Simulation summary

full-Heusler Co₂ScGe by r²SCAN -> largest atomic magnetic moment 1.16 μB, net magnetization 0.00 T, abs(P(EF)) 0.00 %, magnetic energy difference ΔE = E_other − EFM (lowest-energy other order) -34 meV per magnetic atom
GeTa₂V₇S₁₈ (P-3m1) by r²SCAN (remark: the magnetic order is undecided) -> largest atomic magnetic moment 1.30 μB, net magnetization 0.14 T, abs(P(EF)) 95 %, magnetic energy difference ΔE = E_other − EFM (lowest-energy other order) -8 meV per magnetic atom
ZnHg₁₅Ag₈GdB₇Se₃₂ (P-4) by r2SCAN+rVV10 (remark: the magnetic order is undecided) -> largest atomic magnetic moment 7.01 μB, net magnetization 0.05 T, magnetic energy difference ΔE = E_other − EFM (lowest-energy other order) 0.0 meV per magnetic atom
GaIr2O6 (Cmmm) by r²SCAN -> largest atomic magnetic moment 0.59 μB, net magnetization 0.00 T, abs(P(EF)) 0.00 %, magnetic energy difference ΔE = E_other − EFM (lowest-energy other order) -38 meV per magnetic atom
Ce₃O (P4/nmm) by r²SCAN -> largest atomic magnetic moment 0.69 μB, net magnetization 0.00 T, abs(P(EF)) 0.00 %
Ac₅Si₄ (Pnma) by r²SCAN -> largest atomic magnetic moment 0.09 μB, net magnetization 0.04 T, abs(P(EF)) 16 %
CuNi₃N (Pm-3m) by r²SCAN -> largest atomic magnetic moment 0.31 μB, net magnetization 0.23 T, abs(P(EF)) 43 %, magnetic energy difference ΔE = E_other − EFM (lowest-energy other order) 9 meV per magnetic atom
Ce₂Sr₂O₅ (Pbam) by r²SCAN (remark: the magnetic order is undecided) -> largest atomic magnetic moment 0.91 μB, net magnetization 0.15 T, magnetic energy difference ΔE = E_other − EFM (lowest-energy other order) 0.0 meV per magnetic atom
V2SiTe4 (P-1) by r2SCAN+rVV10 -> largest atomic magnetic moment 1.25 μB, net magnetization 0.00 T, magnetic energy difference ΔE = E_other − EFM (lowest-energy other order) -83 meV per magnetic atom
Hf₂N (R-3m) by r²SCAN -> largest atomic magnetic moment 0.08 μB, net magnetization 0.00 T, abs(P(EF)) 0.00 %, magnetic energy difference ΔE = E_other − EFM (lowest-energy other order) -5 meV per magnetic atom
CeGdO3F (Cmme) by r²SCAN -> largest atomic magnetic moment 6.86 μB, net magnetization 0.00 T, magnetic energy difference ΔE = E_other − EFM (lowest-energy other order) -1 meV per magnetic atom
Ni₈O₇ (P-3m1) by r²SCAN -> largest atomic magnetic moment 1.57 μB, net magnetization 0.00 T, magnetic energy difference ΔE = E_other − EFM (lowest-energy other order) -184 meV per magnetic atom
WMnHgO₆ (P312) by r2SCAN+U -> largest atomic magnetic moment 2.62 μB, net magnetization 0.32 T, magnetic energy difference ΔE = E_other − EFM (lowest-energy other order) 0.5 meV per magnetic atom
Rh₅₃Gd₂₅ (P-6m2) by r²SCAN (remark: the magnetic order is undecided) -> largest atomic magnetic moment 7.13 μB, net magnetization 1.48 T, abs(P(EF)) 8 %, magnetic energy difference ΔE = E_other − EFM (lowest-energy other order) 1 meV per magnetic atom
Mo3O8 (P21/m) by r2SCAN+U -> largest atomic magnetic moment 0.42 μB, net magnetization 0.00 T, magnetic energy difference ΔE = E_other − EFM (lowest-energy other order) -6 meV per magnetic atom
Mn5Sc3Ti4O16 (P2) by r²SCAN -> largest atomic magnetic moment 4.10 μB, net magnetization 0.43 T, magnetic energy difference ΔE = E_other − EFM (lowest-energy other order) -42 meV per magnetic atom
Rh₃NiO₈ (Pmmm) by r²SCAN -> largest atomic magnetic moment 0.85 μB, net magnetization 0.02 T, abs(P(EF)) 8 %, magnetic energy difference ΔE = E_other − EFM (lowest-energy other order) -10.4 meV per magnetic atom
Co8AlTi3TcSi16O51 (P1) by r2SCAN+U+rVV10 (remark: the magnetic order is undecided) -> largest atomic magnetic moment 2.57 μB, net magnetization 0.22 T, magnetic energy difference ΔE = E_other − EFM (lowest-energy other order) 0.0 meV per magnetic atom
Mn2Pd5Sn (Pbam) by r²SCAN -> largest atomic magnetic moment 4.24 μB, net magnetization 0.00 T, abs(P(EF)) 0.00 %, magnetic energy difference ΔE = E_other − EFM (lowest-energy other order) -5 meV per magnetic atom
Ga₄Ru₃Mn (R-3m) by r²SCAN -> largest atomic magnetic moment 3.49 μB, net magnetization 0.35 T, abs(P(EF)) 0.00 %, magnetic energy difference ΔE = E_other − EFM (lowest-energy other order) 17 meV per magnetic atom
Pt₇Ti₉N₂ (Pm-3m) by PBEsol (remark: the magnetic order is undecided) -> largest atomic magnetic moment 0.10 μB, net magnetization 0.05 T, abs(P(EF)) 18 %, magnetic energy difference ΔE = E_other − EFM (lowest-energy other order) 0.0 meV per magnetic atom
Co₂Hf₄N (Fd-3m) by r²SCAN -> largest atomic magnetic moment 1.07 μB, net magnetization 0.00 T, abs(P(EF)) 0.00 %, magnetic energy difference ΔE = E_other − EFM (lowest-energy other order) -24 meV per magnetic atom
Mn6TiO8 (Fm-3m) by HSE06 -> largest atomic magnetic moment 4.26 μB, net magnetization 0.00 T, magnetic energy difference ΔE = E_other − EFM (lowest-energy other order) -76 meV per magnetic atom
Ni₉Li₄O₁₁ (R-3m) by r2SCAN+U+rVV10 (remark: the magnetic order is undecided) -> largest atomic magnetic moment 1.68 μB, net magnetization 0.11 T, magnetic energy difference ΔE = E_other − EFM (lowest-energy other order) -85 meV per magnetic atom
RhScCa₂O₆ (P2₁/c) by r²SCAN -> largest atomic magnetic moment 0.91 μB, net magnetization 0.20 T, abs(P(EF)) 100 %, magnetic energy difference ΔE = E_other − EFM (lowest-energy other order) 34 meV per magnetic atom
Nb₂KO₅ (Pnma) by r²SCAN -> largest atomic magnetic moment 0.19 μB, net magnetization 0.00 T, magnetic energy difference ΔE = E_other − EFM (lowest-energy other order) -20 meV per magnetic atom
GaFe₂ (P4/mmm) by r²SCAN -> largest atomic magnetic moment 2.72 μB, net magnetization 0.00 T, abs(P(EF)) 0.00 %, magnetic energy difference ΔE = E_other − EFM (lowest-energy other order) -16 meV per magnetic atom
Pd₂NdNa₂ (P4/mbm) by r²SCAN (remark: 4f moments left out) -> largest atomic magnetic moment 0.09 μB, net magnetization 0.00 T, abs(P(EF)) 0.00 %, magnetic energy difference ΔE = E_other − EFM (lowest-energy other order) -7 meV per magnetic atom
Ru₄AuNa₃O₁₂ (R3) by r²SCAN -> largest atomic magnetic moment 1.40 μB, net magnetization 0.00 T, magnetic energy difference ΔE = E_other − EFM (lowest-energy other order) -173.7 meV per magnetic atom
Al38VN39 (P31m) by r²SCAN (remark: the magnetic order is undecided) -> largest atomic magnetic moment 1.46 μB, net magnetization 0.03 T, magnetic energy difference ΔE = E_other − EFM (lowest-energy other order) 0.0 meV per magnetic atom
Na₈GdGa₄AlGe₆O₂₄B₂H₈ (P-4) by r²SCAN (remark: the magnetic order is undecided) -> largest atomic magnetic moment 6.80 μB, net magnetization 0.11 T, magnetic energy difference ΔE = E_other − EFM (lowest-energy other order) 0.0 meV per magnetic atom
PaLa₂O₃Te₂ (P4/nmm) by r²SCAN (remark: the magnetic order is undecided) -> largest atomic magnetic moment 0.82 μB, net magnetization 0.07 T, abs(P(EF)) 100 %